Computed values

## methylated a-SiO2 (SiOCH model) with 2.8 Si-CH3 and 1.4 OH per nm², reaction O-H* + IiPr → O* and (IiPr·H)* (IiPr = 1,3-diisopropylimidazol-2-ylidene), 1.45 nm² supercell
r2SCAN+rVV10 results
remark: one patch of a glass that a learned potential made; the slab may have a lower form
product-state length of the newly formed H–C bond: 1.12 angstrom

## amorphous MoO3 with 4.1 OH per nm² (a model of molybdenum's native oxide), reaction O-H* + Ru(tmm)(CO)3 → O-Ru(CO)3(tmm·H)* (Ru(tmm)(CO)3 = tricarbonyl(trimethylenemethane)ruthenium), 1.46 nm² cell
r2SCAN+rVV10 results
remark: one patch of a glass that a learned potential made
product-state length of the newly formed H–C bond: 1.09 angstrom
product-state length of the newly formed Ru–O bond: 2.09 angstrom

## OH-terminated amorphous Al2O3 (7.2 OH nm⁻²), reaction O-H* + BuCHCH2 → O-(BuCHCH2·H)* (BuCHCH2 = 1-hexene), 1.11 nm² supercell
r2SCAN+rVV10 results
remark: one patch of a glass that a learned potential made; the slab has a lower form
product-state length of the newly formed H–C bond: 1.09 angstrom
product-state length of the newly formed C–O bond: 1.46 angstrom

## Cu2O(100) with 5.6 bridging OH/nm² (model of native copper oxide), reaction O-H* + Ru(cymene)(chd) → O-Ru(cymene)(chd·H)* (Ru(cymene)(chd) = (1,3-cyclohexadiene)(p-cymene)ruthenium), 1.43 nm² supercell
r2SCAN+rVV10 results
product-state length of the newly formed H–C bond: 1.10 angstrom
product-state length of the newly formed Ru–O bond: 2.16 angstrom